According to optB86b-vdW, a parallel bilayer of GaSe-type AlTe in AbbA BccB stacking (sites lettered from the bottom, anions in capitals) (remark: not checked against measurements) has an electrostatic potential step (vacuum above minus below) of -25.4 mV, an interlayer shear mode of rigid layers of 13.7 cm-1, an interlayer breathing mode of rigid layers of 24.5 cm-1 and a mean electrostatic potential at the upper layer's atoms minus the lower's of -27.9 mV.
At the optB86b-vdW level, a PtSSe (Se-Pt-S from the bottom) on HfS2 bilayer midway between AbC AcB and AbC BaC stacking (stacking order: bottom → top, anions: uppercase, in-plane lattices: strained to match) (remark: not checked against measurements) shows an electrostatic potential step (vacuum above minus below) of -719.3 mV.
At the rev-vdW-DF2 level, a SnSSe (Se-Sn-S from the bottom) on SnS2 bilayer with the SnS2 layer on AbC and the SnSSe layer on CbA sites (stacking order: bottom → top, anions: uppercase, in-plane lattices: strained to match) (remark: not checked against measurements) shows an electrostatic potential step (vacuum above minus below) of -350.7 mV.
At the HSE06-D3(BJ) on r2SCAN+rVV10 geometries level, a bilayer of α-In2Se3-type Al2Se3 (fourfold side down) in AbBcA CaAbC stacking (registry given bottom first, anions in caps) (remark: not checked against measurements) shows an electrostatic potential step (vacuum above minus below) of -3907.8 mV.
According to optB86b-vdW, a parallel bilayer of GaSe in AbbA BccB stacking (under a vertical pressure of 2 GPa, sites lettered from the bottom, anions in capitals) (remark: not checked against measurements) has an electrostatic potential step (vacuum above minus below) of -40.3 mV, an interlayer shear mode of rigid layers of 19.7 cm-1, an interlayer breathing mode of rigid layers of 36.5 cm-1 and a mean electrostatic potential at the upper layer's atoms minus the lower's of -41.6 mV.
According to rev-vdW-DF2, two CdI2-type CaBr2 monolayers stacked antiparallel in AbC AcB stacking (registry given bottom first, anions in caps) (remark: not checked against measurements) has an electrostatic potential step (vacuum above minus below) of -34.3 mV, an interlayer shear mode of rigid layers of 14.9 cm-1, an interlayer breathing mode of rigid layers of 28.7 cm-1 and a mean electrostatic potential at the upper layer's atoms minus the lower's of -33.0 mV.
According to optB86b-vdW, ZrSSe (Se/Zr/S, bottom to top) atop monolayer HfSe2, AbC CaB stacking (stacking order: bottom → top, anions: uppercase, in-plane lattices: strained to match) (remark: not checked against measurements) has an electrostatic potential step (vacuum above minus below) of 8.5 mV.
At the optB86b-vdW level, a bilayer of BiTeCl (Te-Bi-Cl from the bottom) on BiTeCl (Cl-Bi-Te from the bottom) in AcB CaB stacking (registry given bottom first, anions in caps) (remark: not checked against measurements) shows an electrostatic potential step (vacuum above minus below) of -42.2 mV, an interlayer shear mode of rigid layers of 14.4 cm-1, an interlayer breathing mode of rigid layers of 24.2 cm-1 and a mean electrostatic potential at the upper layer's atoms minus the lower's of -44.3 mV.